With r²SCAN, for the best-conducting or the mean polarisation, we obtain for SrAuSn3 (space group I4mm, #107) a ħω_p of the lowest plasmon (most conductive polarisation or polarisation average) of 11.92 eV.
With HSE06 with spin-orbit coupling, we obtain for GeSbTe (space group R-3m, #166) an energy gap E_g from HSE06 with spin-orbit interaction of 0.00 eV, an E_inv (HSE06, negative for inverted bands) of -0.33 eV and a topological gap (HSE06) of 0.00 eV.
With DFT-r2SCAN, we obtain for Ra2SnO4 (space group I4/mmm, #139) a conduction-band effective mass of 0.32 m0.
With DFT-r2SCAN, we obtain for CaBe2Cl6 (space group C2/c, #15) an optical permittivity ε_opt of 2.78.
Calculations on LiRh2Ge (space group Fm-3m) with DFT-r2SCAN yield a net spin moment of 0.00 μ_B/atom.
With a relaxation time of 10 fs in r²SCAN with spin-orbit coupling, we obtain for Tl2PdCl6 (space group Fm-3m) (temperature: 600, doping: 21) an n-type PF_max (600 K, τ = 10 fs) of 22.4 μW/(cm K²) and a p-type PF_max (600 K, τ = 10 fs) of 64.8 μW/(cm K²).
Calculations on Ba3Pd2Bi2S (space group Cmcm) with DFT-r2SCAN yield a mean atomic volume of 31.8 Å^3/atom.
Calculations on LiScSe2 (space group P3m1, #156) with DFT-r2SCAN yield a formation energy of -1.80 eV atom⁻¹.
Calculations on Li2MgCdSb2 (space group I-42d, #122) with DFT-r2SCAN yield a conduction-band effective mass of 0.34 m0.
Calculations on chalcopyrite zinc silicon arsenide with a calculation of effective masses (r²SCAN on HSE06's structure, without spin-orbit coupling) yield an abs(E_v↑ − E_v↓) of 0.00 eV and a r2SCAN mean effective mass m* of the heavier carrier type of 0.36 m0.
With r²SCAN with independent particles and HSE06's gap, we obtain for K3Si3B2O10Cl (space group P1, #1) (gap: HSE06, wavelength: 589, thickness: 500) a polarization anisotropy of the absorption onset of 0.19 eV, an optical absorption coefficient α at 589 nm of 0.00 per μm, an ε_∞ (IPA) of 2.48 and an Abbe number V_d of 74.2.
With r²SCAN+rVV10, we obtain for K3H (space group P-3m1, #164) a calculated VBM–CBM gap of 0.00 eV.
Calculations on Sc4SnCN2 (space group P3m1, #156) with DFT-r2SCAN yield a calculated VBM–CBM gap of 0.00 eV.
Calculations on CaBiS2I (space group C2/m) with DFT-HSE06 yield a calculated VBM–CBM gap of 2.41 eV.
Calculations on Bi2InAlSe5 (space group R3m, #160) with optB86b-vdW yield a density ρ of 6.28 g/cm3 and an energy relative to competing phases of 76 meV per atom.
With r²SCAN, of the electrons alone, at long wavelengths, we obtain for Ba5Zr5Ge2S19 (space group P21/m) a refractive index (RI) of 2.796 and an optical anisotropy Δn of 0.084.